Ti2SiMoC4 (P3m1, #156) was studied in LDA (remark: doubtful: it includes the strain energy of another functional's geometry), where its formation energy equals 0.04 eV/atom.
Zn3CdS3Te (R3m, #160) was studied in PBEsol, where its formation energy equals -0.62 eV/atom.